DFT results

Formula	Symmetry	Functional	Average DOS within approximately ±0.4 eV of the Fermi level [states/eV per atom]
orthorhombic Nb-W-Mo compound Nb₃WMo₂	No. 74	HSE	0.594